Within HSE06 (relaxed in HSE06), oxygen interstitial defect in amorphous In-Ga-Zn oxide of metal composition In:Ga:Zn = 2:1:3 (mean over sites) (remark: a learned potential made the glass; not checked against measurements; it may sooner change its charge at most sites; a lower hop is often missed) is found to have a lowest single-hop barrier (charge 0, the O-O bond passes to another pair of O) of 1.53 eV.